DFT results

## tetragonal BaLa2Ag3 (#123)
vdW-DF2 results
formation energy: -0.36 eV/atom

## tetragonal W8Al3C (#89)
MACE-MPA-0 (machine-learned potential) results
formation energy: 0.25 eV/atom

## tetragonal Hf4CoSi (#97)
HSE results
remark: doubtful: it includes the strain energy of another functional's geometry
formation energy: -0.34 eV/atom

## delta-AuSn
PET-OMat-S (machine-learned potential) results
formation energy: -0.21 eV/atom
experiment: formation enthalpy = -30.5 kJ/mol (hexagonal, 298 K)

## InAlS3 (R3m)
PET-OMat-S+D3(BJ) (machine-learned potential) results
formation energy: -0.89 eV/atom

## trigonal CdAgCl3 (#162)
LDA results
formation energy: -0.94 eV/atom

## tetragonal NaLiPbGeS4 (#82)
GGA-PBEsol results
formation energy: -0.80 eV/atom

## B2 CaO
r²SCAN results
formation energy: -2.74 eV/atom
experiment: CaO (lime, Fm-3m): formation enthalpy = -635.09 kJ/mol (298 K, calorimetry)

## cubic VFeCoZn (#216)
r²SCAN results
formation energy: -0.01 eV/atom

## hexagonal Mo6As5P (#189)
WC results
formation energy: -0.35 eV/atom

## monoclinic MgZnHgCl6 (#8)
rVV10 results
formation energy: -1.33 eV/atom

## monoclinic TaTiHfNb3Si4 (#6)
PET-OMat-S (machine-learned potential) results
formation energy: -0.72 eV/atom

## V4FeW3 (Im-3m)
OFR2 results
formation energy: -0.08 eV/atom

## monoclinic InGa5Se6 (#8)
r²SCAN+D3(BJ) results
formation energy: -0.66 eV/atom

## half-Heusler ZrRhSb
MS0 results
formation energy: -1.17 eV/atom

## rhombohedral Cd3HgS2Se2 (#160)
rVV10 results
remark: doubtful: it includes the strain energy of another functional's geometry
formation energy: -0.48 eV/atom